In7N6As (P1), neutral In vacancy (site 5 of 7), 28-atom cell | r2SCAN | mean outward displacement of first-shell atoms from the defect site 0.009 angstrom | greatest distance moved by any host atom 3.183 angstrom